DFT results

[DD-PBE0] Co2S25 (P1), closely spaced impurity pair: theoretical largest spacing between adjacent energy levels near the Fermi level = 1.082 eV, theoretical electronic gap between occupied and empty levels = 1.082 eV, total spin moment ms of the cell = 2 Bohr magnetons, largest local magnetic moment (spin contribution) = 1.802 Bohr magnetons
[hybrid DFT (HSE06)] inverse spinel Fe2NiO4 (Imma), Ga substituting for Ni (Ga_{Ni}), 1 out of 4 (remark: doubtful): theoretical largest spacing between adjacent energy levels near the Fermi level = 1.556 eV, theoretical electronic gap between occupied and empty levels = 0.000 eV, total spin moment ms of the cell = 33 Bohr magnetons, largest local magnetic moment (spin contribution) = 4.162 Bohr magnetons